CuInSe2 (I41/amd)
functional: LDA
remark: doubtful: it includes the strain energy of another functional's geometry
relative total energy (I-42d phase taken as zero): 167.1 meV per atom